## SnGe (space group No. 8)
r²SCAN results
cell volume per atom: 27.5 Å3/atom

## HfIrGa (space group F-43m)
r²SCAN results
cell volume per atom: 19.2 Å3/atom

## Na2LaO6I (space group R-3), -2% biaxial strain in the (11-20) plane
MACE-MPA-0 (machine-learned potential) results
cell volume per atom: 13.8 Å3/atom

## BaSr5SSe3Te2 (space group No. 8), -1.6% [100] uniaxial strain
r2SCAN+D4 results
cell volume per atom: 32.8 Å3/atom